RPBE//r²SCAN+rVV10 predicts that the etch step (*Si)(*SiH)2Si• + CH3F(g) → (*Si)(*SiH)2SiF + CH3(g) (the dangling bond taking F from CH3F) on Si(110), with one H on each top Si atom (1.25 nm² cell) (remark: not checked against measurements) has a binding energy of the reactant to the surface (negative if bound) of 0.10 eV, a relative energy of the separated products (separated reactants = 0) of -0.73 eV, a final-state energy relative to the separated reactants (products still adsorbed) of -0.70 eV and an E_des of the gaseous product of -0.04 eV.

r2SCAN predicts that a Zn atom (bonded to 4 O; 3.60 Å from the defect) at an O vacancy (charge 0; the missing O was bonded to 2 Ga and 1 Zn; nearest metals Ga at 1.3 Å, Ga at 1.5 Å, Zn at 2.6 Å, Zn at 3.1 Å and Zn at 3.1 Å) in amorphous gallium zinc oxide with an atomic Ga:Zn ratio of 1:5 (remark: not checked against measurements; a learned potential made the glass; with the core hole its sign may differ) has a Zn 1s XPS binding energy shift (initial-state approximation) referenced to the mean of all Zn sites in the defect-free film of -0.21 eV and an initial-state Zn 1s core-level binding energy shift relative to the same atom in the defect-free structure of -0.04 eV.

r²SCAN ΔSCF on HSE06 geometries predicts that an Al atom (bonded to 1 O at 1.82 Å, 1 C at 2.04 Å and 2 Al at 2.49 to 2.52 Å; 1.2 Å from the defect's centre; 1.2 Å into the amorphous Al2O3 from the interface at the C face (000-1) of 4H-SiC) at an O vacancy (charge -2; 1.8 Å into the amorphous Al2O3 from the interface at the C face (000-1) of 4H-SiC) in a stack of Al2O3 on (0001)-oriented SiC (4H polytype) (remark: atoms' shifts narrowly missed their lab check; one small model of the interface; the frozen core made Al's shifts 12% off in test molecules) has an Al 2p core-level shift relative to the same atom in the defect-free structure of -3.41 eV.

RPBE on rescaled r²SCAN geometries predicts that a free-standing [10-10] nanowire (d = 0.59 nm) of titanium [P63/mmc] (8 atoms per repeat) (remark: not checked against measurements; partly reconstructed from the ideal cut) has an energy ΔE above the bulk crystalline phase (T = 0 K) of 1.363 eV/atom and an excess energy normalized by the nominal surface area at 0 K of 1.82 J m⁻².

HSE06 on r²SCAN+rVV10 geometries gives an unsupported 8-cation-layer (011) slab cleaved from ferroelectric o-HfO2 (Pca21) (polar axis c, with 1 × (O added as a peroxide) on each face per 37 Å² cell) (remark: not checked against measurements; includes the effect of the field from its faces' net charge; the bare film is only metastable; it may have no barrier to the lower form; only metastable) a peroxide formation energy per added O, referenced to the clean slab and O2 (negative = exothermic) of 0.256 eV.

r²SCAN+rVV10 gives the reaction O(g) → O(surface) on (010)-oriented NiSi (Pnma axes, b shortest) with 14.2 oxygen atoms per square nanometer adsorbed on its previously bare surface (1.13 nm² cell) (remark: not checked against measurements; a rebuilt layer, which a real surface needn't reach; the starting surface has a lower form) a mean reaction energy between zero coverage and this coverage of -6.96 eV.

LAK on r²SCAN geometries gives a Zn atom (bonded to 4 O; 3.37 Å from the defect) at an O vacancy holding one H (charge +1; as H on metal; the missing O was bonded to 1 Ga and 2 Zn; nearest metals Zn at 1.8 Å, Ga at 1.8 Å, Ga at 2.8 Å, Zn at 2.9 Å and Zn at 3.4 Å) in amorphous InGaZnO_x (In/Ga/Zn molar ratio 1/3/6) (remark: such values missed their lab check; a learned potential made the glass; the sign means little, as η is near 1) a ⁶⁷Zn quadrupole coupling C_Q (eQV_zz/h) of 15.3 MHz.

r²SCAN molecular dynamics gives the recoil ejection of Cu from the surface of bare (111)-oriented Cu2O surface (kick along the outward normal to the Cu atom, which has 1 Cu-O bond to the surface and lies 1.23 Å below the highest atom, 1.24 nm² cell at 0 K) (remark: not checked against measurements) an outward kinetic energy of escaped copper (estimated, 5.508 eV recoil) of 1.40 eV.

optB88-vdW//rev-vdW-DF2 gives HI adsorbed on Ir(111) precovered with 1.9 hfac per nm² (1.61 nm² cell, hfac: hexafluoroacetylacetonate) (remark: the same calculation in rev-vdW-DF2 missed its lab check on clean surfaces) an adsorption energy, with more negative values meaning stronger binding of -0.85 eV.

r2SCAN predicts that an O atom (bonded to 1 In and 3 Zn; 2.79 Å from the defect) at interstitial H (charge -1; as H on metal; nearest metals Zn at 1.7 Å, Zn at 1.7 Å, Zn at 2.6 Å, Zn at 2.7 Å and Zn at 3.0 Å) in amorphous In-Ga-Zn oxide (In:Ga:Zn = 2:1:3) (remark: not checked against measurements; a learned potential made the glass; usually not the lowest form at this charge; includes a lasting rearrangement of the glass; without the cell's charged background, about 0.2 eV higher per unit of positive charge; with the core hole its sign may differ) has an O 1s XPS binding energy shift (initial-state approximation) referenced to the mean of all O sites in the defect-free film of -0.20 eV and an initial-state O 1s core-level binding energy shift relative to the same atom in the defect-free structure of -0.56 eV.

r²SCAN+rVV10//rev-vdW-DF2 gives the reaction RuCp2(g) + chd(g) → Ru(s) + C6H6(g) + 2 CpH(g) (chd: 1,3-cyclohexadiene) (remark: this method missed its lab check, putting depositions too far uphill) a reaction energy without zero-point or thermal corrections of 0.06 eV.

PBEsol gives the band of the O-H stretch of OH bonded to Ta (one mode per cell) at the reacting site after the step Ta-O-H* + HfCl4 → Ta-O-HfCl3* + HCl (earlier: TaCl5 binds at O-H and loses Cl as HCl, then H2O replaces the grafted group's Cl with OH, releasing HCl (four times)) on alpha-cristobalite SiO2 (101) surface carrying 4.9 × 10¹⁴ single silanols/cm² (1.6 nm² cell) (remark: the product may have lower forms) an average bond length for the stretching mode of 0.971 angstrom.

LAK on r²SCAN geometries predicts that an In atom (bonded to 5 O and 1 H; to 5 O without the defect; 1.93 Å from the defect) at interstitial H (charge -1; as H on metal; nearest metals In at 1.8 Å, In at 1.9 Å, Ga at 2.9 Å, Ga at 3.0 Å and Ga at 3.1 Å) in amorphous In-Ga-Zn oxide (In:Ga:Zn = 3:2:1) (remark: such values missed their lab check, which had only other elements; a learned potential made the glass; usually not the lowest form at this charge; includes a lasting rearrangement of the glass) has a nuclear quadrupole interaction constant C_Q(¹¹⁵In) of 196 MHz.

r2SCAN gives BP (F-43m) at 3.12% Te occupancy of the P site (1.3×10²¹ Te atoms per cm³) (periodic array of neutral dopants, at the undoped r2SCAN lattice, no spin-orbit coupling) (remark: not checked against measurements) a ΔEV on doping (host-core aligned) of -0.048 eV, a band-unfolding weight of the VBM state of 99 %, an atom-projected weight of Te at the valence band edge EV of 2.3 %, a host-core-aligned shift of the conduction band minimum (CBM) with doping of -0.098 eV, a Bloch character retained by the conduction band edge of 99 % and a Te-projected weight of the conduction-band edge of 5.4 %.

HSE06-D3(BJ)//r²SCAN+rVV10 predicts that the reaction Ge-H* + MgCp2 → Ge-Mg(C5H5)* + CpH (ligand exchange on a hydrogen-ended surface) on Ge(100)-(2×1) with H-Ge-Ge-H surface dimers (1.28 nm² cell) (remark: not checked against measurements) has a binding energy before reaction (negative if bound) of -0.61 eV, a reaction energy after desorption of the gaseous product, relative to the separated reactants of 0.20 eV, a reaction energy excluding product desorption (separated reactants to adsorbed products) of -0.34 eV and an energy required to desorb the gaseous product of 0.54 eV.

HSE06 predicts that Ga incorporated on the Mg sublattice complexed with N incorporated on the O sublattice (Ga_Mg–N_O) in periclase (magnesium oxide) (in its lowest form at each charge) (remark: not checked against measurements) has a formation energy relative to the unstrained crystal at -1.5% hydrostatic volume strain, defect charge 0 of 29 meV, a formation energy relative to the unstrained crystal at +1.5% hydrostatic volume strain, defect charge 0 of -27 meV, a strain-induced change in formation energy of the defect in charge state 0, most favourable orientation, (001) biaxial strain of -2% of 32 meV, a strain-induced change in formation energy of the defect in charge state 0, most favourable orientation, (001) biaxial strain of +2% of -95 meV, a formation enthalpy change of the defect in charge state 0 with uniaxial loading along [110] to -1% strain, preferred orientation of 8 meV and a formation enthalpy change of the defect in charge state 0 with uniaxial loading along [110] to +1% strain, preferred orientation of -22 meV.